Computed values

Cd3Sn2Te5 [C2/m]
functional: r2SCAN
⟨d⟩ from the Cd site to its 6 NNs: 3.074 Å

CdPbSn2Te4 [P2/m, No. 10]
functional: r2SCAN
⟨d⟩ from the Cd site to its 6 NNs: 3.116 Å

Mg4CdO5 [C2/m]
functional: r2SCAN
⟨d⟩ from the Cd site to its 6 NNs: 2.285 Å

BaSrCdB2O6 [Cm]
functional: r2SCAN
⟨d⟩ from the Cd site to its 6 NNs: 2.307 Å

Sr5CdO6 [C2/m, No. 12]
functional: r2SCAN
⟨d⟩ from the Cd site to its 6 NNs: 2.501 Å